First-principles data

fully strained Al0.25Ga0.75N epilayer on GaN(0001), N atom (bonded to 1 Al at 1.90 Å and 3 Ga at 1.95 to 2.00 Å; 3.1 Å from the defect's centre; 1.6 Å into the Al0.25Ga0.75N from the interface at the N face (000-1) of GaN) at an N vacancy (charge 0; spin moment 1 μB; 1.6 Å into the Al0.25Ga0.75N from the interface at the N face (000-1) of GaN) in a stack; PBEsol ΔSCF on HSE06 geometries (remark: atoms' shifts narrowly missed their lab check; one small model of the interface; the alloy is an ordered stand-in; the mean of any spin-split line; includes this model's interface dipole); core-level N 1s binding-energy shift (relative to the mean line inside the GaN without the defect) -0.14 eV
bare monoclinic HfO2(-111), N atom (bonded to 2 C and Zr, and to Hf of the surface; N-C 1.46 to 1.47 Å, N-Zr 2.30 Å, N-surface Hf 2.30 Å) of intact adsorbed ZrCp(NMe2)3, coverage 0.76 per nm²; PBEsol ΔSCF on r2SCAN+rVV10 geometries (remark: not checked against measurements); core-level N 1s binding-energy shift (relative to N bonded to 2 C and Zr in gaseous ZrCp(NMe2)3, a mean over 3 such atoms) 0.08 eV
α-cristobalite SiO2(101) with 2.4 OSiMe3 and 2.4 OH per nm², N atom (in a molecule with no bond to the surface; bonded to 2 H and N; accepting an H bond from O) of intact adsorbed N2H4, coverage 0.61 per nm²; HSE06 ΔSCF on r2SCAN+rVV10 geometries (remark: not checked against measurements; one of several forms of this termination); core-level N 1s binding-energy shift (relative to N bonded to 2 H and N in gaseous N2H4) -0.98 eV
bare NiSi (010) substrate (Pnma axes, b < a, c), N atom (bonded to C and Ta) of intact adsorbed Ta(NtBu)(NEt2)3, coverage 0.44 × 10¹⁴ cm⁻²; PBEsol ΔSCF on r2SCAN+rVV10 geometries (remark: not checked against measurements; the thin slab distorts; the surface is metastable, as it has a lower form; a charge-transfer final state, so the main line may lie higher); core-level N 1s binding-energy shift (relative to N bonded to C and Ta in gaseous Ta(NtBu)(NEt2)3, after adding the adsorbate-free surface's work function) 0.36 eV
β-Si3N4(0001) surface with 6.0 NH2 and 6.0 NH groups per nm², N atom (in C4H13N2Si; bonded to H, C and Si; donating an H bond to N) of the adsorbed product of the step N-SiH2(NHtBu)* + NH2 → N-SiH(NH2)(NHtBu)* + H (earlier: SiH2(NHtBu)2 binds at N-H and loses NHtBu as tBuNH2), coverage 0.67 × 10¹⁴ cm⁻²; PBEsol ΔSCF on r2SCAN+rVV10 geometries (remark: not checked against measurements; the product may have lower forms); core-level N 1s binding-energy shift (relative to N bonded to H, C and Si in gaseous SiH2(NHtBu)2) -1.62 eV
bare (0001) surface of α-Al2O3, N atom (in C6H18N3Zr; bonded to 2 C and Zr, and to Al of the surface; one of 2 alike) of reacted ZrCp(NMe2)3 (split into C6H18N3Zr (on Al and O) and C5H5 (on Al)), coverage 0.73 × 10¹⁴ cm⁻²; PBEsol ΔSCF on r2SCAN+rVV10 geometries (remark: not checked against measurements; other products may be lower); core-level N 1s binding-energy shift (relative to N bonded to 2 C and Zr in gaseous ZrCp(NMe2)3, a mean over 3 such atoms) 0.91 eV
Si3N4/Al0.25Ga0.75N stack with interfaces on the polar Al0.25Ga0.75N faces, N atom (bonded to 1 H at 1.00 Å and 2 Si at 1.67 to 1.73 Å; bonded to the added H; 3.9 Å into the amorphous Si3N4 from the interface at the N face (000-1) of Al0.25Ga0.75N) at interstitial H (charge +1; 4.7 Å into the amorphous Si3N4 from the interface at the N face (000-1) of Al0.25Ga0.75N) in a stack; HSE06 ΔSCF (remark: atoms' shifts narrowly missed their lab check; one small model of the interface); core-level N 1s binding-energy shift (relative to the same atom without the defect) 0.77 eV
wurtzite aluminium nitride, hafnium on the aluminum site next to the nitrogen self-interstitial, charge 0, atom: N with 1 N at 1.49 Å, 2 Al at 1.78 to 1.90 Å and 1 Hf at 2.06 Å, part of the defect; r2SCAN ΔSCF (remark: such values missed their lab check); core-level N 1s binding-energy shift (relative to the perfect crystal) 0.17 eV; initial-state part of the N 1s shift (relative to the perfect crystal) 0.24 eV; final-state (screening) part of the N 1s shift (relative to the perfect crystal) -0.07 eV